DFT results

## tetragonal Li2 O5 Os1 (space group I4mm)
r²SCAN with spin-orbit coupling results
overall proportion of CBM spin polarization along one axis from r2SCAN: 50 %
valley splitting Δ<sub>v</sub> of the valence band edge at the r²SCAN level: 0.000 meV